Computed values

DFT-HSE06 gives the neutral point defect V_N (site 1 of 4) in Hf4CN3 (#12) (48-atom host supercell, chemical potentials taken from the elemental phases) (remark: doubtful: it includes the strain energy of another functional's geometry) a ΔEf of 3.3 eV.
DFT-PBEsol predicts that the neutral point defect V_Ta in TiTaCu2Ge4 (#99) (32-atom host supercell, chemical potentials taken from the elemental phases) has a ΔEf of 2.2 eV.
PET-MAD-S 1.6 (machine-learned potential) gives a neutral Pt-on-Hf antisite in a sheet of HfPtSe2Te2 (36-atom cell, from the pure elements) a ΔEf of 2.3 eV.
DFT-PBEsol predicts that the neutral point defect S_Se (site 2 of 2) in Pb5S2Se2Te (#8) (30-atom host supercell, chemical potentials taken from the elemental phases) has a ΔEf of 0.0 eV.
DFT-HSE06 gives a neutral Cu-on-Ag antisite in AgCuAl3 (I4mm) (45-atom cell, from the pure elements) (remark: doubtful: it includes the strain energy of another functional's geometry) a ΔEf of -0.3 eV.
DFT-r2SCAN predicts that the neutral point defect V_Sb (site 2 of 6) in In4Al3AsSb6 (#1) (28-atom host supercell, chemical potentials taken from the elemental phases) has a ΔEf of 3.1 eV.
DFT-PBEsol gives a neutral Au vacancy in Ba3SrAu4 (Im-3m) (32-atom cell, from the pure elements) a ΔEf of 1.1 eV.
r²SCAN+D3(BJ)-ATM gives the neutral point defect Zn_Rh (site 1 of 2) in Rh3Zn (#139) (supercell size: 32 atoms, chemical potential limit: Zn-rich) a ΔEf of -0.2 eV.
DFT-HSE06 gives a neutral Zn vacancy (next to 8 Ni and 4 Zn) in Ni6AuZn5 (P2/m) (24-atom cell, from the pure elements) (remark: doubtful: it includes the strain energy of another functional's geometry) a ΔEf of 2.4 eV.
AM05 gives the neutral point defect Ru_Al (13-fold site) in RuGa2Al6 (#157) (27-atom host supercell, chemical potentials taken from the elemental phases) (remark: doubtful: it includes the strain energy of another functional's geometry) a ΔEf of 0.1 eV.
DFT-PBEsol predicts that a neutral Zn vacancy in Zr3Pd2Zn (P4mm) (24-atom cell, from the pure elements) has a ΔEf of 1.7 eV.
DFT-PBEsol gives the neutral point defect V_Zr in Zr2Ta2MoC5 (#12) (30-atom host supercell, chemical potentials taken from the elemental phases) a ΔEf of 6.2 eV.